Simulation summary

the reaction acac* → CH3C(O)CC(CH3)O* + H* on Ru/Si-terminated CsCl-type RuSi(110), acac: acetylacetonate by rev-vdW-DF2 (remark: not checked against measurements) -> ΔE_rxn (species adsorbed separately) -0.08 eV
β-Si3N4(0001) with 6.0 NH2 and 6.0 NH per nm², etch step (*N)2SiF2 + Cl2(g) → (*N)SiClF2 + *NCl (Cl2 breaking the Si-N back bond; once the site has reacted with 1 HF; the site also has a dative bond to *NH2), 1.50 nm² cell by transition-state theory on HSE06-D3(BJ)//r2SCAN+rVV10 (remark: r2SCAN+rVV10 missed its lab check on barriers; a higher saddle may lie on the way; a lower path may exist) -> log10 of the rate per vacant site in s⁻¹ for barrier crossing from the gas phase, 1 Torr and 25 °C -16.5, log10 of the rate per vacant site in s⁻¹ for barrier crossing from the gas phase, 1 Torr and 250 °C -8.5, log10 of the rate per vacant site in s⁻¹ for barrier crossing from the gas phase, 1 Torr and 600 °C -4.1, log10 of the surface reaction rate constant in s⁻¹ at 25 °C, from the adsorbed state -12.4, log10 of the surface reaction rate constant in s⁻¹ at 250 °C, from the adsorbed state -1.8, log10 of the surface reaction rate constant in s⁻¹ at 600 °C, from the adsorbed state 4.0
gaseous IrMe(CO)3, name: tricarbonyl(methyl)iridium by ωB97M-V//ωB97X-D3(BJ) -> weight of Ir-centered 5d orbitals in the vertical-ionization hole orbital 78 %, weight of Ir-centered 6s orbitals in the vertical-ionization hole orbital 18 %, rms radius of the hole orbital for vertical ionization 1.2 Å
single W-for-Pt substitution in the uppermost atomic plane of Pt(111) by BEEF-vdW on rescaled rev-vdW-DF2 geometries (remark: the same calculation in rev-vdW-DF2 missed its lab check on pure metals) -> E_f(W_Pt) with respect to solid W and Pt -0.64 eV
InGaZnO4 (amorphous, low density, 5.53 g/cm³), In atom (neighbours O at 2.10, 2.13, 2.14 and 2.19 Å; H at 1.83 Å; nearest metal Zn at 2.99 Å; 1.83 Å from the defect) at an O vacancy holding two H (charge +2; as one H on metal and a hydroxyl; the missing O was bonded to 2 In and 2 Zn; nearest metals In at 1.9 Å, In at 2.1 Å, Zn at 2.4 Å, Zn at 3.1 Å and Ga at 3.6 Å) by r2SCAN (remark: not checked against measurements; a learned potential made the glass; without the cell's charged background, about 0.2 eV higher per unit of positive charge; with the core hole its sign may differ) -> initial-state In 1s core-level binding energy shift relative to the In average in the defect-free film 0.93 eV, change in the atom's initial-state In 1s binding energy on introducing the defect 0.91 eV
GeI⁺ formation from gas-phase GeOI (e⁻ + GeOI → GeI⁺ + O + 2e⁻) by PBE0-D3(BJ)//ωB97X-D3(BJ) (remark: not checked against measurements) -> 0 K thermochemical threshold energy 11.31 eV
rs-Al0.75Sc0.25N with 4.17 cation% Ca and 4.17 cation% Zr, zero external stress, random alloy modelled by one Al32Sc12Zr2Ca2N48 SQS by LDA (remark: the same calculation in r2SCAN+rVV10 missed its lab check) -> energy difference from the wurtzite phase, E − E_wurtzite 47.6 meV per formula unit
layered hexagonal (held flat) Al0.75Sc0.25N with Ga on 16.7% of the cation sites, clamped to the wurtzite phase's (0001) plane at 0% biaxial strain, one quasi-random Al28Sc12Ga8N48 cell by LDA (remark: not checked against measurements) -> unit-cell parameter a 3.207 Å, c-axis lattice parameter 4.494 Å
YF3(010), reaction Y* + 3 F* + 2 Hhfac(g) → Y vacancy + YF(hfac)2(g) + 2 HF(g) at a top Y atom (originally bonded to 8 F), 1.66 nm² cell by rev-vdW-DF2//r2SCAN+rVV10 (remark: r2SCAN+rVV10 missed its lab check on which materials etch) -> overall reaction energy, normalised to the number of atoms removed 4.39 eV
CN on S's site in free-standing monolayer 2H-WS2 by rev-vdW-DF2 (remark: such values missed their lab check) -> E(+1/0) - E_VBM 0.50 eV, E_CBM - E(+1/0) 1.36 eV, CTL (+1/0) w.r.t. vacuum -5.43 eV, E(0/-1) - E_VBM 1.65 eV, E_CBM - E(0/-1) 0.21 eV, CTL (0/-1) w.r.t. vacuum -4.28 eV
reaction Ru(tmm)* → Ru(CH2C(CH)CH2)* + H* on Ru(0001), tmm: trimethylenemethane by harmonic transition-state theory on RPBE//rev-vdW-DF2 -> log10 k_fwd (s⁻¹) at 200 °C 9.7, log10 k_fwd (s⁻¹) at 300 °C 10.3, log10 k_fwd (s⁻¹) at 400 °C 10.7, log10 of the reverse reaction rate per site in s⁻¹ at unit coverages and 300 °C 6.7
amorphous HfO2 with 6.7 OH per nm², MoCl5 adsorbed on a full inhibitor layer of butylphosphonic acid (bound by BuPO3H2 + OH* → PC4H10O3* + H2O; 3.3 per nm²), 1.19 nm² cell, gas at 10 Pa by transition-state theory on HSE06-D3(BJ)//r2SCAN+rVV10 (remark: not checked against measurements; one patch of a glass that a learned potential made; the adsorbed precursor has a lower state, perhaps behind a barrier; with estimated vibrations) -> lg θeq for molecular adsorption at 400 °C, with no reactions considered -8.3
bare C54-TiSi2(001), tetrakis(dimethylamido)hafnium adsorbed on a full inhibitor layer of acetylacetone (enol) (bound by Hacac → C5H7O2* + H*; 2.6 per nm²), 1.57 nm² cell by transition-state theory on r2SCAN+rVV10 (remark: not checked against measurements; the slab has a lower form; with estimated vibrations) -> log10[k_des,mol (s⁻¹)] at 150 °C 11.8
α-cristobalite SiO2 cut along the (101) plane and hydroxylated to 4.9 Q³ Si–OH groups per nm², etch step (*O)2Si(OH)2 + H2O(g) → (*O)Si(OH)3 + *OH (H2O breaking the Si-O back bond; once the site has reacted with 1 H2O), 1.63 nm² slab model by HSE06-D3(BJ)//r2SCAN+rVV10 with a ωB97M-V cluster correction (remark: not checked against measurements) -> adsorption energy of the pre-reaction complex (negative if exothermic) -0.72 eV, reaction energy from separated reactants to product -0.16 eV
OH-terminated a-TiO2 (4.1 groups/nm²) following O–H* + Ru(tmm)(CO)3(g) → O–Ru(CO)3(tmm·H)*, H2 adsorbed, 10 Pa gas pressure, 1.46 nm² cell by transition-state theory on r2SCAN+rVV10 (remark: not checked against measurements; one patch of a glass that a learned potential made) -> lg θeq for molecular adsorption at 250 °C, with no reactions considered -8.5
disordered RuO2 layer on Ru(0001), with 3.8 OH per nm² (a model of ruthenium's native oxide), reaction pyridine → C5H4N* + H* (by C-H scission), 1.57 nm² cell by RPBE//r2SCAN+rVV10 (remark: r2SCAN+rVV10 missed its lab check on barriers; its electronic state is in doubt; one patch of a glass that a learned potential made) -> apparent activation energy relative to the separated reactants 1.64 eV
the gas-phase dissociation ZnEt(tBu)⁻ → Zn(tBu) + C2H5⁻ by ωB97M-V//ωB97X-D3(BJ) (remark: not checked against measurements; the ion is at best metastable) -> dissociation energy D_0 2.59 eV
bare molybdenum(110), bis(acetylacetonato)dioxomolybdenum adsorbed on a full inhibitor layer of aniline (bound by aniline → C6H6N* + ½ H2; 2.6 per nm²), less one molecule per cell,, slab cell with a surface area of 1.54 nm² by transition-state theory on rev-vdW-DF2//r2SCAN+rVV10 (remark: not checked against measurements; with estimated vibrations) -> Arrhenius parameter Ea of molecular desorption at 250 °C 4.96 eV, log10[k_des,mol (s⁻¹)] at 150 °C -36.9, log10[k_des,mol (s⁻¹)] at 250 °C -25.5, log10[k_des,mol (s⁻¹)] at 350 °C -17.9
polar Pca2₁ ZrO2 containing La on 12.5% of cation sites together with compensating O-site vacancies on 3.12% of O sites, coherently strained (001) film, +2% biaxial, disorder represented by one Zr28La4O62 quasirandom cell, single ferroelectric domain, 1-axis long, 3-axis parallel to the fluorite-referenced polarization by LDA (remark: not checked against measurements; the polar phase is strongly distorted) -> elastic constant C11 244 GPa, elastic constant C22 346 GPa, elastic constant C33 336 GPa, elastic constant C23 124 GPa, elastic constant C13 80 GPa, elastic constant C12 79 GPa
elementary step Ti(C2H5)(CH3)Cl2* → Ti(CH3)Cl2* + C2H5* on Al-terminated γ-phase TiAl(110) by harmonic transition-state theory on optB88-vdW//rev-vdW-DF2 (remark: the same calculation in rev-vdW-DF2 missed its lab check on barriers) -> log10 k_fwd (s⁻¹) at 200 °C 6.5, log10 k_fwd (s⁻¹) at 300 °C 7.8, log10 k_fwd (s⁻¹) at 400 °C 8.7, log10 of the reverse reaction rate per site in s⁻¹ at unit coverages and 300 °C 9.0
α-Al2O3 (space group R-3c), O vacancy defect next to an O vacancy defect, charge +1, spin 1/2, about Ci symmetry, nucleus: O with 4 Al at 1.87 to 1.96 Å, 3.22 Å from the atom with the most spin, mean of 2 alike by DD-PBE0 on HSE06 geometries -> isotropic ¹⁷O HFCC -15.2 MHz, oxygen-17 anisotropic hyperfine constant b, defined by A∥ = a + 2b -2.94 MHz, ¹⁷O CQ 2.88 MHz, Voronoi spin population of the atom 0.024 electrons
otherwise passivated Si(001)-(2×1):Cl surface, reaction CH3* + H* → CH4(g) (recombinative desorption) at the two atoms of one dimer (Si-CH3 and Si-H), lateral cell size 2.36 nm² by r2SCAN+rVV10 (remark: its k-points omit Γ, so the gap may be too wide; the reference surface relaxed to a lower form) -> theoretical E_gap (thin slab, incl. surface states, before reaction) 1.84 eV, theoretical thin-slab band gap including surface states at the transition state 1.52 eV, theoretical energy gap of the reacted thin slab including surface states once any gaseous product has left 1.16 eV
gas-phase protolysis Co(tmeda)Cl2 + CH3OH → Co(tmeda)(CH3O)Cl + HCl, tmeda: tetramethylethylenediamine by collision-limit rate theory on r2SCAN-D4//ωB97X-D3(BJ) (remark: the same calculation in ωB97M-V missed its lab check on rates; no saddle was found, and the real rate may be far lower) -> log10 of an upper bound on the high-pressure-limit rate coefficient in cm³ molecule⁻¹ s⁻¹ at 100 °C -22.0, log10 of an upper bound on the high-pressure-limit rate coefficient in cm³ molecule⁻¹ s⁻¹ at 200 °C -19.4, log10 of an upper bound on the high-pressure-limit rate coefficient in cm³ molecule⁻¹ s⁻¹ at 300 °C -17.8, log10 of an upper bound on the high-pressure-limit rate coefficient in cm³ molecule⁻¹ s⁻¹ at 400 °C -16.6
Cl_O defect in a-In-Ga-Zn-O with a cation ratio of In:Ga:Zn = 10:1:1, Fermi level at the conduction-band minimum, relative to ½Cl2 and ½O2 by HISS (remark: a learned potential made the glass; not checked against measurements; the sites that gave a value needn't be typical; some sites trap no further electrons; some of its traps are shallow in r2SCAN, and may ionise in a larger cell) -> σ(E_f) over sites, q = -1 0.49 eV
bare MgO(100), N atom (bonded to 2 C and Ti, and to Mg of the surface; N-C 1.46 Å, N-Ti 1.96 Å, N-surface Mg 2.36 Å) of intact adsorbed Ti(NMe2)4, coverage 0.71 per nm² by r2SCAN ΔSCF on r2SCAN+rVV10 geometries (remark: its lab check passed, but had no case like this) -> EB(N 1s) (adsorbate-free surface E_vac = 0, calibrated to one experimental line) 402.80 eV
hexagonal SiC (space group P63mc), Al substituting for Si at the (0001) stacking fault, (4,1) in Zhdanov notation,, 4H, Zhdanov symbol read toward the Si-face, q = -1, referenced to its hexagonal site in bulk on the low-energy side of the polar stacking fault by r2SCAN (VASP) (remark: not checked against measurements; uncertain by about 0.005 eV from the potential step across the fault) -> E_site at d = 0.3 Å from the fault center (cation-face side, cubic layer) 0.014 eV, relative defect energy ΔE at a cubic (k) site 2.2 Å from the fault mid-plane towards the anion-polar face 0.082 eV, site energy at 2.8 Å from the fault center toward the cation face (hexagonal stacking) -0.065 eV, relative defect energy ΔE at a cubic (k) site 4.7 Å from the fault mid-plane towards the anion-polar face 0.086 eV, relative defect energy ΔE at a cubic (k) site 9.8 Å from the fault mid-plane towards the anion-polar face 0.077 eV
gas-phase dissociation SiMe2(OH)2 → SiMe2(OH) + OH by CCSD(T)//ωB97X-D3(BJ) (remark: not checked against measurements) -> bond dissociation energy at 0 K 5.78 eV
NH2 adsorbed on (111)-oriented rhodium after prior adsorption of 1.9 C₅H₅ groups per nm², lateral cell area: 1.57 nm² by r2SCAN+rVV10//rev-vdW-DF2 (remark: the same calculation in rev-vdW-DF2 missed its lab check on clean surfaces; the slab's lower magnetic state isn't used) -> E_form using NH3 gas and H2 gas as references -0.40 eV
CO2/W(110), clean surface, non-dissociative adsorption, θ = 0.88 nm⁻² by r2SCAN+rVV10 (remark: at best metastable, as a reacted form is lower in r2SCAN+rVV10) -> surface deformation energy 0.41 eV, molecular deformation energy on adsorption 4.59 eV, interaction energy between the deformed adsorbate and the deformed surface -6.86 eV, nonlocal dispersion component of E_ads -0.29 eV, ZPE change on adsorption -0.02 eV, highest harmonic vibrational frequency of the adsorbate 1239 1/cm
an isolated pair of neutral Cr and Ge atoms, lowest electronic state found, relative to the separate atoms by scalar-relativistic Hartree-Fock (remark: not checked against measurements) -> interaction energy at a separation of 2 Å 1.516 eV, interaction energy at a separation of 2.2 Å 0.155 eV
BN (space group F-43m), Ta on B's site, charge +2, no free-carrier scattering, 1e20 defects/cm³, 300 K, relaxation-time approximation by HSE06 (partly with r2SCAN force constants) + T-matrix and Boltzmann transport (remark: the same calculation in r2SCAN missed its lab check on dopants that give free carriers; the defect's scattering is probably a little low; from a small supercell, whose images affect the defect strongly) -> frequency up to which the spectral thermal conductivity integrates to 50% of κ_lat 13 THz, phonon mean free path ℓ at which the normalised accumulated κ is 50% 67 nm
the gas-phase reaction CH2CHCHCCCH2 → CH2CCHCCCH2 + H by a collision-limit estimate on PBE0-D3(BJ) with Lindemann falloff (remark: not checked against measurements) -> decadic logarithm of the maximum rate coefficient in s⁻¹ at 300 °C in 100 Pa of N2 -16.1